First-principles data

AlPt2 [Pmma, No. 51], r2SCAN-optimized geometry with lattice parameters b < c < a; r2SCAN with spin–orbit coupling; Sharvin conductance per unit area through the (111) plane 0.134 ×10¹⁵ S/m²
Si(110):H (one H per top Si atom) after 2.4 nm⁻² of the H is displaced by F, 1.25 nm² surface cell; RPBE//r2SCAN+rVV10 (remark: r2SCAN+rVV10 missed its lab check on level shifts); vacuum level offset between the modified and unmodified surfaces (modified minus unmodified), referenced to the bulk-like region of the slab 0.40 eV
the reaction SiCl2OC(CH3)(CHC(CH3)(O))* → acac* + SiCl2* on Ni/Si-terminated NiSi(111), acac: acetylacetonate; rev-vdW-DF2 (remark: this method missed its lab check; the surface itself rearranges); transition-state energy relative to the adsorbed reactant 1.10 eV
B-doped monoclinic HfO2 (P21/c) with B on 6.25% of cation sites and charge-compensating vacancies on 1.56% of O sites, no applied stress, one SQS realization with cell contents Hf30B2O63; GGA-PBEsol (remark: not checked against measurements); energy relative to the polar orthorhombic Pca2_1 phase -60.2 meV per formula unit
oxidation of the Si–H bond in SiHF2-H by H2O2 in aqueous solution, with 3 extra water molecules treated explicitly, 1 mol L⁻¹ etchant, oxidation via a multistep mechanism; DLPNO-CCSD(T)/CBS//B3LYP-D4 plus ωB97M-V/SMD solvation (remark: this method missed its lab check); free energy of activation ΔG_act (25 °C, max. rise from reactants or any prior minimum) 88.2 kJ mol⁻¹; log10 k (Eyring, per bond, k in s⁻¹, 25 °C, 1 M etchant) -2.7
ordered In0.75Al0.25As [P-43m, No. 215], Ti interstitial, alloy with ordered site occupancies; r2SCAN+rVV10; nearest-neighbour distance dNN of Ti (neighbour: As), charge +4 2.49 Å; nearest-neighbour distance dNN of Ti (neighbour: As), charge +3 2.54 Å; nearest-neighbour distance dNN of Ti (neighbour: As), charge +2 2.56 Å; nearest-neighbour distance dNN of Ti (neighbour: Al), charge +1 2.72 Å
gas-phase reaction W(OEt)5 → W(OEt)4 + OEt; r2SCAN-D4//PBE0-D3(BJ) (remark: not checked against measurements); bond strength as the dissociation enthalpy at T = 298 K 313.3 kJ mol⁻¹
amorphous In-Zn oxide (In:Zn = 1:3), O atom (bonded to 1 In and 3 Zn; to 3 Zn without the defect; 3.71 Å from the defect) at interstitial H (charge -1; as a hydroxyl; nearest metals Zn at 2.4 Å, In at 2.5 Å, Zn at 2.6 Å, In at 2.6 Å and Zn at 2.8 Å); HSE06 on r2SCAN geometries (remark: such values missed their lab check; a learned potential made the glass; metals trap two of the electrons, and in HSE06 such forms are almost never as stable as charge +1; includes a lasting rearrangement of the glass); nuclear quadrupole coupling constant C_Q of ¹⁷O 1.56 MHz
SiH3SiH2 adsorbed on Rh(111) precovered with 1.9 acac per nm², 1.57 nm² cell, acac: acetylacetonate; optB88-vdW//rev-vdW-DF2 (remark: the same calculation in rev-vdW-DF2 missed its lab check on clean surfaces; a bond is so stretched that an adsorbate may be little more than its pieces; an adsorbed state may be short-lived); ΔE_form (ref. SiH4(g) and H2(g)) -3.53 eV
MgO (bulk) [Fm-3m], etch reaction MgO(s) + 2 HCl(g) + 2 PMe3(g) → MgCl2(PMe3)2(g) + H2O(g); r2SCAN+rVV10; overall reaction energy per removed atom -0.66 eV
Mg at the Σ11 (113)[1-10] STGB in fcc Cu, Cu-site substitution, solute areal density 3.14 nm⁻²; r²SCAN; shortest Mg–Cu interatomic distance 2.57 Å; net Bader charge of the Mg solute atom 1.59 e; Δδn (normal expansion, relative to clean GB) 0.13 Å
P42/nmc tetragonal Hf0.5Zr0.5O2, Al on 6.25% of cation sites, compensating O vacancies on 1.56% of O sites, epitaxial constraint: polar phase (001), biaxial strain +1%, orientation of lowest energy for this phase, 1 SQS, Hf15Zr15Al2O63; DFT-LDA (remark: not checked against measurements; the tetragonal cell is distorted, and is tetragonal only on average); smallest pseudocubic lattice constant 5.002 Å; intermediate pseudocubic lattice parameter 5.027 Å; length of the longest pseudocubic cell edge 5.230 Å
NH3* + O* → NH2* + OH* on Ru(0001) predosed to 5.9 O per nm², surface cell area 1.02 nm²; RPBE//rev-vdW-DF2 (remark: not checked against measurements); ΔEr (each adsorbed species calculated separately) 0.89 eV
hydroxylated α-Al2O3(0001), with 15.3 bridging OH per nm², band of the C-C stretch of CH bonded to two C and Hf (mixed with the C-C stretch of CH bonded to two C; bend of CH bonded to two C and Hf; the 3rd highest in wavenumber of 4 such; one mode per cell) at the reacting site after the step O-H* + Hf(MeCp)2Me(OMe) → O-Hf(MeCp)2(OMe)* + CH4, 1.4 nm² cell; rev-vdW-DF2 (remark: not checked against measurements; the product may have lower forms); per-cell infrared absorption intensity for light polarized normal to the surface 0.5 km/mol
the gas-phase dissociative electron attachment e⁻ + Ir(thd)(CO) → Ir(thd)⁻ + CO, thd: 2,2,6,6-tetramethyl-3,5-heptanedionato; PBE0-D3(BJ)//ωB97X-D3(BJ) (remark: not checked against measurements; a ground state's spin is unsure); 0 K thermochemical limit for the reaction 2.64 eV
wurtzite GaN [P63mc], Fe on Ga's site next to a vacancy of N, charge 0, spin 2, about Cs symmetry, nucleus: Ga with 4 N at 1.91 to 1.96 Å, 3.21 Å from the atom with the most spin, mean of 2 alike; PBEsol on HSE06 geometries (remark: the isotropic part lacks core polarization); isotropic hf interaction constant a of ⁶⁹Ga 6.83 MHz; ⁶⁹Ga anisotropic hyperfine parameter b (A∥ = a + 2b) 0.88 MHz
heavily N-doped 4H-SiC (P6_3mc) with 2.08% substitution on the Si sublattice (1.0×10²¹ cm⁻³), ordered neutral h-site dopants, 4 C neighbors, undoped-host lattice (r2SCAN), site sym. 3m, w/o SOC; r²SCAN (remark: not checked against measurements; another form is close in energy, and other methods may prefer it); calculated mean energy of the second-lowest minority-spin impurity band in the gap (above the valence band edge) 2.23 eV; calculated bottom of the second-lowest minority-spin impurity band in the gap (above the valence band edge) 2.19 eV; calculated top of the second-lowest minority-spin impurity band in the gap (above the valence band edge) 2.28 eV; filling of the second-lowest minority-spin impurity band in the gap 0.0 %; share on N of the second-lowest minority-spin impurity band in the gap 28 %; projected weight on the nitrogen dopant's neighbours of the second-lowest minority-spin impurity band in the band gap 32 %
amorphous In-Ga oxide (In:Ga = 2:1), O atom (bonded to 3 In and 1 Ga at 1.83 to 2.60 Å) (the higher in coupling of 2 such), defect-free, quenched sample 2; LAK on r2SCAN geometries (remark: such values missed their lab check; a learned potential made the glass); nuclear quadrupole coupling constant C_Q of ¹⁷O -3.25 MHz
single Al adatom on monolayer MoS2, prior to any reaction with the substrate; GGA-PBEsol (remark: the same calculation in r2SCAN+rVV10 missed its lab check); binding energy relative to the free atom (positive = bound) 1.65 eV
NH2/NH-terminated amorphous Si3N4 (4.3 NH2/nm², 4.3 NH/nm²), tetrakis(dimethylamido)titanium adsorbed, 1.16 nm² supercell; HSE06-D3(BJ)//r2SCAN+rVV10 (remark: not checked against measurements; one patch of a glass that a learned potential made; the slab has a lower form); adsorption energy of the intact molecule, negative when bound -1.04 eV
the a fault with a vector of about [0.28 -0.32 0.39], which began as the antiphase boundary on (2 3 1) with displacement vector 1/2[1 -1 1] in CsCl-type IrAl; r²SCAN (remark: it slid to another displacement vector as it relaxed); circumradius of the largest empty Delaunay sphere through the nuclei 1.92 Å
TiN(001)/a-HfO2/TiN(001) stack with an interstitial O, 1.7 angstrom from the electrode's outer atomic plane at interface no. 1, 8.6×10¹³ per square centimetre; LAK (remark: one site in one model; the defect moves or rebonds away from this site; includes a wider rearrangement of the stack; only its sign was checked against measurements); electron Schottky barrier shift (positive if the effective work function rises) 0.27 eV
polar orthorhombic (Pca21) Hf0.5Zr0.5O2 with Ti on 6.25% of the cation sites, (111) film at -3% biaxial strain, one quasi-random Hf15Zr15Ti2O64 cell, uniform polarization reversal with the polar and spacer layers swapping roles; r2SCAN+rVV10; VTS per cation 32.89 Å³; calculated electronic band gap (at the transition state) 3.35 eV
amorphous In2O3, O atom (bonded to 4 In; 3.38 Å from the defect) at interstitial H (charge -1; as a hydroxyl; nearest metals In at 2.6 Å, In at 2.7 Å, In at 2.7 Å, In at 2.8 Å and In at 2.9 Å); LAK on r2SCAN geometries (remark: such values missed their lab check; a learned potential made the glass; it may ionize in a larger cell; metals trap two of the electrons, and in HSE06 such forms are almost never as stable as charge +1); nuclear quadrupole coupling constant C_Q of ¹⁷O -1.36 MHz